Computed values

the gas-phase ion-pair formation e⁻ + AlMe2(CF3) → AlMe(CF3)⁺ (rearranged) + CH3⁻ + e⁻; PBE0-D3(BJ)//ωB97X-D3(BJ) (remark: not checked against measurements); reaction threshold energy from thermochemistry at 0 K 9.53 eV
AlH on the Al/Ni-terminated (110) surface of NiAl; rev-vdW-DF2; minimum bond length from adsorbed-species aluminum to surface nickel 2.37 Å; shortest adsorbate-surface Al-Al bond length 2.79 Å; intramolecular Al–H bond length of the adsorbed species 1.59 Å